Calculations on a Sn substitutional on Al (site 3 of 4) in Ti3Al7 in No. 2 (on 1 of 21 sublattice sites) with DFT-PBEsol yield a mean density of states in a window of roughly ±0.4 eV centred on EF of 0.488 states/eV per atom. Calculations on a Zr substitutional on Hf in HfCuSn in No. 186 (on 1 of 12 sublattice sites) with DFT (r2SCAN) yield a unit-cell edge length a of 4.446 angstrom, a c of 6.444 angstrom, an average distance from the dopant site to its 14 nearest neighbors of 3.077 angstrom and a relative change in volume per atom of 0.201 %. Calculations on S substituting for O (site 4 of 4) in BaH2O7Br2 in C2/c (1 in 14) with DFT-PBEsol yield a substitution energy of 2.13 eV. With DFT (r2SCAN), we obtain for Pt5Ni3Si8 in No. 6 a mean density of states in a window of roughly ±0.4 eV centred on EF of 0.252 states/eV per atom. Calculations on an atomically thin sheet of TaSe3 in No. 11 (2L) with mBEEF yield a mean density of states in a window of roughly ±0.2 eV centred on EF of 0.134 states/eV per atom. With BLYP, we obtain for the LaZnAl (1 1 0) surface in No. 12 (7.9 Å thick film) (remark: doubtful: it includes the strain energy of another functional's geometry) a surface energy σ of 1.11 J/m^2. With DFT-PBEsol, we obtain for Sc4RuZn in P4/mmm an elastic stiffness coefficient c44 of 49.84 GPa, a VRH Poisson's ratio of 0.261, a polycrystalline P-wave velocity of 5.322 km/s, a transverse elastic wave velocity in the polycrystal of 3.026 km/s and an elastic-constant Debye temperature TD of 371.3 K. Calculations on RhCo7 in No. 187 with PBEsol+DMFT yield a largest screened d-shell local moment in the paramagnetic phase of 0.779 μB and a maximum short-time (τ = 0) d-shell moment of 1.620 μB. With DFT (r2SCAN), we obtain for In3Ga3As2Sb4 in No. 156 a unit-cell edge length a of 4.364 angstrom and a c of 21.71 angstrom. With HSEsol, we obtain for the Fe2PdNi (1 0 0) surface in No. 139 (7.2 Å thick film) a computed VBM–CBM gap of 0.00 eV. With PBEsol+SOC, we obtain for Ca2MnN3 in No. 2 a total magnetic moment per atom of 0.00 Bohr magnetons per atom. With DFT-PBEsol, we obtain for Zn2Al3InSi2N8 in No. 5 (remark: doubtful: it relaxed to a cell whose proportions differ from the given one's by over 8%) an average electron effective mass of 0.28 m_0. With r2SCANh, we obtain for In5GaN6 in P2 a computed largest gap near EF of 0.720 eV and a computed occupied-unoccupied gap of 0.720 eV. With mBEEF, we obtain for tetragonal SrTiO3 a formation enthalpy of -3.44 eV/atom. Measurements on SrTiO3 (Pm-3m) find a formation enthalpy of -1680.7 kJ/mol (298 K). Calculations on a neutral vacant O site (site 1 of 5) in Ba2VPO7 in No. 8 (periodic cell with 33 atoms) with DD-r2SCANH yield a computed largest gap near EF of 4.895 eV, a computed occupied-unoccupied gap of 4.895 eV, a cell spin magnetic moment of 2 μB and a largest single-site spin moment (m_max) of 1.318 μB. Calculations on Mg6La2Ge3 in P-62m with DFT (r2SCAN) yield an atomic volume of 23.5 A^3/atom. Calculations on an Y substitutional on Nb in cubic double perovskite Sr2AlNbO6 (on 1 of 4 sublattice sites) with DFT-PBEsol (remark: doubtful) yield a substitution energy of 4.26 eV. With hybrid DFT (HSE06), we obtain for a neutral native Al interstitial in CoAl2 in No. 123 (periodic cell with 24 atoms) a mean density of states in a window of roughly ±0.4 eV centred on EF of 0.337 states/eV per atom. With DFT (LDA), we obtain for a neutral vacant Sr site in SrMg6Ga2 in No. 123 (36-atom supercell, referenced to the pure elements) (remark: doubtful: it includes the strain energy of another functional's geometry) an E_f of 3.21 eV. Calculations on LaP2 in No. 9 with DFT-PBEsol yield a computed largest gap near EF of 0.484 eV and a computed occupied-unoccupied gap of 0.484 eV. Calculations on a Ru substitutional on Nb in NbCo2 in No. 227 (on 1 of 8 sublattice sites) with DFT-PBEsol yield a mean density of states in a window of roughly ±0.4 eV centred on EF of 1.486 states/eV per atom, a spin polarization near the Fermi level of -6.52 % and a largest single-site spin moment (m_max) of 0.235 μB. With rSCAN, we obtain for CaMg14Zr in No. 187 a mean density of states in a window of roughly ±0.4 eV centred on EF of 0.500 states/eV per atom. Calculations on a Zn substitutional on Mg in MgZr2N3 in No. 62 (on 1 of 8 sublattice sites) with hybrid DFT (HSE06) yield a mean density of states in a window of roughly ±0.4 eV centred on EF of 0.139 states/eV per atom. Calculations on a neutral vacant Au site (site 2 of 4) in VAu6Cu in No. 47 (periodic cell with 32 atoms) with N12 yield a mean density of states in a window of roughly ±0.4 eV centred on EF of 0.717 states/eV per atom, a cell spin magnetic moment of 0.000 μB and a largest single-site spin moment (m_max) of 2.349 μB.